According to PBE, PtNi3Si4 [Pmc21] has an a-axis length of 3.413 angstrom, a b-axis lattice constant of 11.53 angstrom, a cell parameter along the c axis of 5.304 angstrom, a density of 7.695 g/cc and an average nearest-neighbor distance of 2.318 angstrom. At the PBE+D3(BJ) level, AgAlOSe [Pmm2, #25] shows a mean density of states in a window of roughly ±0.2 eV centred on E<sub>F</sub> of 0.129 states/eV per atom. At the MACE-MPA-0 (machine-learned potential) level, In<sub>2</sub>Ga<sub>2</sub>SeTe<sub>3</sub> [Pmm2, #25] (+4.5% shear, axes [001] and [100]) shows an E(ε) − E(0) of 4.781 meV/atom and a shear stress component of 1.036 GPa. At the PBE level, ordered Zr<sub>0.5</sub>Hf<sub>0.5</sub>Cu [Pmma, #51] (P = 16 GPa) shows an a-axis length of 4.008 angstrom, a b-axis lattice constant of 3.069 angstrom, a cell parameter along the c axis of 10.17 angstrom, a density of 10.54 g/cc, an average nearest-neighbor distance of 2.564 angstrom and a minimum distance from Hf to its nearest neighbors of 2.665 angstrom. At the GFN1-xTB (tight binding) level, TiO2-II [Pbcn] (+1% biaxial strain in the (010) plane, other dimensions held) shows an E(ε) − E(0) of 1.996 meV/atom and a half-trace of the in-plane stress tensor (compression negative) of 3.434 GPa. At the PBEsol level, EuPb<sub>3</sub> [P4/mmm, #123] (+5.4% shear, axes [110] and [001]) shows a magnetization M of 0.00 μB/atom. At the LDA level, Mg<sub>2</sub>Sc<sub>2</sub>AlGaO<sub>8</sub> [Pm, #6] (remark: doubtful) shows a reciprocal of the direction-averaged inverse hole effective mass of 2.086 m0. According to WC, fluorite-type Al<sub>2</sub>Cu ((111) plane strained biaxially by +1%) has a calculated band gap E<sub>g</sub> of 0.00 eV. When unstrained Al2Cu (Al2Cu type, I4/mcm) is measured, the band gap is 0 eV (a metal, no gap). According to PET-OMAD-S (machine-learned potential), ordered GaP<sub>0.5</sub>Sb<sub>0.5</sub> [P3m1, #156] has a heat of formation of -0.19 eV per atom. According to r²SCAN, ordered HgS<sub>0.5</sub>Te<sub>0.5</sub> [P3m1, #156] (+2% (0001) biaxial strain, out-of-plane dimension fixed) has an average nearest-neighbor distance of 2.691 angstrom, a minimum distance from Te to its nearest neighbors of 2.827 angstrom and a longest Te bond length in the first coordination shell of 2.869 angstrom. According to vdW-DF2, Sn<sub>2</sub>GeC [P-4m2, #115] has a polycrystalline transverse sound velocity of 2.260 km/s and a Debye temperature derived from elastic moduli of 252.6 K. According to r²SCAN, Al<sub>3</sub>AsSb<sub>2</sub> [P3m1, #156] has an electron effective mass m* of 0.14 m0. According to HSE06@PBE, ordered In<sub>0.125</sub>Al<sub>0.875</sub>N [P3m1, #156] (constrained to the GaAl<sub>7</sub>N<sub>8</sub> lattice) has a calculated direct gap E<sub>g</sub>,dir of 2.625 eV. At the PBE level, ordered Sn<sub>0.375</sub>Si<sub>0.125</sub>Ge<sub>0.5</sub> [P-43m, #215] ((001) plane strained biaxially by -0.8%) shows a volume per atom of 27.4 A^3/atom. According to PET-OMat-S (machine-learned potential), MgCd2Hg3Se6 [P3m1] (+1% uniaxial strain along [1-100]) has a volume per atom of 29.9 A^3/atom. At the optB88-vdW level, HfTiS4 [P-3m1] shows a calculated band gap E<sub>g</sub> of 0.34 eV. At the PBEsol level, MgNd2Cu2 [P4/mbm] (-2.4% biaxial strain in the (001) plane) shows an ε<sub>zz</sub> (z normal to the (001) plane) of 3.380 %. At the PET-OMAD-S+D3(BJ) (machine-learned potential) level, CuAu-I-type GaSb<sub>0.5</sub>As<sub>0.5</sub> ((100) plane strained biaxially by +2.25%) shows a volume per atom of 25.4 A^3/atom. According to PBE, FeCo<sub>3</sub>S<sub>8</sub> [R-3, #148] has a magnetization M of 0.23 μB/atom. According to r²SCAN, Ta3W3N4 [P4mm] (-0.5% uniaxial strain along [110]) has a volume per atom of 11.7 A^3/atom. At the PBE level, Ge<sub>5</sub>C<sub>3</sub> [P3m1, #156] shows a density of 5.251 g/cc, an average nearest-neighbor distance of 2.004 angstrom, an a-axis length of 3.172 angstrom, a cell parameter along the c axis of 14.49 angstrom and an average distance from the C site to its 4 nearest neighbors of 1.923 angstrom. According to PET-OMAD-S (machine-learned potential), W2MoGeSi5 [Cm] (-0.75% biaxial strain in the (001) plane) has an E(ε) − E(0) of 2.254 meV/atom and a half-trace of the in-plane stress tensor (compression negative) of -3.591 GPa. At the HSE06@PBE level, ordered Ge<sub>0.5</sub>Si<sub>0.5</sub>O<sub>2</sub> [Cmmm, #65] ((100) plane strained biaxially by -1%) shows a calculated band gap E<sub>g</sub> of 5.34 eV. At the HSE06@PBE level, InGa5P3As3 [Cm] (-0.75% biaxial strain in the (001) plane) shows a calculated direct gap E<sub>g</sub>,dir of 1.500 eV.